Calculated properties

When Pb₂SnC₁₂F₆ (space group P1, #1) is calculated with HSE, the calculated band gap is 0.0 eV. We ran HSE on Sr₂Hg₂Te₃F₂ (space group I4̄m2, #119) and found that its calculated min. direct gap is 1.28 eV. When Lu3Ni2CuGa3 (space group P-62m) (no spin) is calculated with r²SCAN, the bulk modulus B is 107 GPa. We ran r2SCAN+rVV10, from the elastic constants on Sc₃CNF₂ (space group P2₁/m, #11) and found that its polycrystalline P-wave velocity V_P is 6.20 km/s, its shear-wave speed in the polycrystal is 3.65 km/s and its elastic Debye temperature is 442 K. When Cd3Fe(SO4)4 (space group Pm) (element: Fe) is calculated with r2SCAN, contact part, the Fe contact hyperfine field B_c is 27.0 T. We ran HSE on Li₄SbF₇ (space group F4̄3m, #216) and found that its calculated min. direct gap is 5.84 eV. When Sm₂(OH)₃F₃ (space group Pm, #6) is calculated with vdW-DF-cx, the formation enthalpy is -2.8 eV atom⁻¹. When Cs₃Cr₂I₃Br₆ (space group R3m, #160) is calculated with GGA-PBE, the maximum local magnetic moment is 2.87 Bohr magnetons, the μ_0M is 0.00 T and the FM stabilisation energy against the most favourable competing order is -4.3 meV per magnetic atom. We ran r²SCAN on Ba₂AuBi₂ (space group Ibam, #72) and found that its formation enthalpy is -0.9 eV atom⁻¹. When CaGe(BO₃)₂ (space group R3̄, #148) is calculated with r²SCAN, the crystallographic density D_x is 3.82 g/cm³, the E_compound − E_competing phases is 6 meV/atom and the cohesive energy is 6.14 eV atom⁻¹. We ran r²SCAN on Li₂ZrV₂O₅ (space group P1̄, #2) and found that its crystallographic density D_x is 4.94 g/cm³, its E_compound − E_competing phases is 42 meV/atom and its cohesive energy is 5.92 eV atom⁻¹. We ran r²SCAN on Sr₂HfReO₆ (space group Pmc2₁, #26) and found that its crystallographic density D_x is 8.09 g/cm³, its E_compound − E_competing phases is 36 meV/atom and its cohesive energy is 6.43 eV atom⁻¹. When LiZrTiSi₂ (space group P4₂/mnm, #136) is calculated with GGA-PBE, the V/N is 16 A^3/atom. When Li₄PdO₄ (space group C2/m, #12) (ISPIN = 1) is calculated with r²SCAN, the calculated band gap is 1.8 eV. We ran GGA-PBE on CuS (space group F-43m) and found that its calculated band gap is 0.0 eV. When TiCoGe (space group Pnma, #62) is calculated with r²SCAN, the bulk modulus B is 158 GPa.